Computed values

Calculations on trigonal TiSn₂NbS₈ (P3m1, no. 156) with HSE06+D3(BJ) yield a theoretical band gap of 0.0 eV.
With HSEsol, we obtain for rhombohedral Sb₂S₂Se (R3̄m, no. 166) (remark: doubtful) a hole mass (harmonic mean over directions) of 0.789 m_e.
Experiment gives Ag0.5Au0.5 (alloy, Fm-3m) a formation enthalpy of -0.95 kcal/mol (solid solution). Calculations on cubic AuAg (Pm3̄m, no. 221) with r2SCAN yield a formation energy of 0.0 eV per atom.
With vdW-DF3-opt2, we obtain for orthorhombic CsRbAgBi (Ama2, no. 40) (remark: doubtful: it includes the strain energy of another functional's geometry) a formation energy of -0.3 eV per atom.
Calculations on trigonal Cd₂ZnS₂Se (P3m1, no. 156) (at 6 gigapascals) with AM05 yield a theoretical smallest direct gap of 0.800 eV.
With r2SCAN, we obtain for cubic perovskite CsPbBr₃ a mean electron effective mass of 0.23 electron masses.
With r2SCAN-L, we obtain for orthorhombic TaTiRu₁₀ (Pmmm, no. 47) a theoretical band gap of 0.0 eV.
Calculations on InGa2S4 (Pm) with r2SCAN+D3(BJ) yield a volume of 20 Å³ per atom.
Calculations on tetragonal V₅WRu₄ (P4/mmm, no. 123) with HSEsol yield a density of states within about 0.2 eV of the Fermi level of 0.821 states/eV per atom.
With PBEsol, we obtain for Hf3Co4Ge4 (Immm) a density of states within about 0.4 eV of the Fermi level of 0.683 states/eV per atom.
Calculations on monoclinic Al₄B₂N₄AsP (Cm, no. 8) with PBEsol yield a mean electron effective mass of 0.31 electron masses.
Calculations on monoclinic LiAgSiSSe₂ (P2₁, no. 4) with HSE06 yield a formation energy of -0.7 eV per atom.
With HSE06, we obtain for tetragonal AgCuSO₄ (I4̄, no. 82) a theoretical smallest direct gap of 2.618 eV and a median energy of the optical transitions of 11.61 eV.
Calculations on trigonal In₆Ag₂Ga (P3̄m1, no. 164) with revTPSS (remark: doubtful: it includes the strain energy of another functional's geometry) yield a formation energy of 0.1 eV per atom.
Calculations on rhombohedral Pt₂Ag₃ (R3̄m, no. 166) with RPA@r2SCAN yield a formation energy of -0.1 eV per atom.
With r2SCAN, we obtain for tetragonal Re₄CrSi₃ (I4/mcm, no. 140) a density of states within about 0.4 eV of the Fermi level of 0.746 states/eV per atom.